{"compound": "AlN (101̄0) face with all top aluminum sites singly occupied by OH and all top nitrogen sites singly occupied by hydrogen", "system": "C atom (in C8H25HfN4; bonded to 3 H and N; one of 8 alike) of reacted Hf(NMe2)4 (split into C6H18HfN3 (on O) and C2H7N (with H from the slab, with no bond to the surface)), adsorbed at an areal density of 1.08/nm²", "method": "r2SCAN+rVV10", "remark": "the surface is metastable, as it has a lower form; other products may be lower", "shortest C–H bond length [angstrom]": 1.09, "largest bonded C–H distance [angstrom]": 1.10, "carbon–nitrogen bond length [angstrom]": 1.45, "Δz above the uppermost heavy atom of the adsorbate-free surface [angstrom]": 4.4}
{"compound": "hydroxyl-covered anatase TiO₂(001) with a terminal OH density of 4.7 × 10¹⁴ cm⁻²", "system": "C atom (in C12H21O2Ti; bonded to 3 H and O; one of 2 alike) of the adsorbed product of the step O-H* + Ti(C5Me5)(OMe)3 → O-Ti(C5Me5)(OMe)2* + MeOH, adsorbed at an areal density of 0.78/nm²", "method": "r2SCAN+rVV10", "remark": "the real surface's full reconstruction is left out; the product may have lower forms", "shortest C–H bond length [angstrom]": 1.09, "largest bonded C–H distance [angstrom]": 1.10, "carbon–oxygen bond length [angstrom]": 1.41, "Δz above the uppermost heavy atom of the adsorbate-free surface [angstrom]": 2.7}